Calculated properties

ScHfIrCu [F-43m], (110) surface plane, 4.5 Å film / DFT-HSE06 (remark: doubtful: it includes the strain energy of another functional's geometry) / surface formation energy 1.55 J m⁻²